First-principles data

crystal  system  method  remark  result
isolated neutral F–In diatomic system  lowest electronic state found, head-on collision, vs. center-of-mass energy  scalar-relativistic MP2  not checked against measurements  distance of closest approach (at 1000 eV) 0.4802 Å; distance of closest approach (at 3000 eV) 0.3127 Å
the gas-phase dissociative ionization e⁻ + GaBr3(SMe2) → GaBr3⁺ + Me2S + 2 e⁻  -  PBE0-D3(BJ)//ωB97X-D3(BJ)  not checked against measurements  thermochemical threshold energy at 0 K 11.38 eV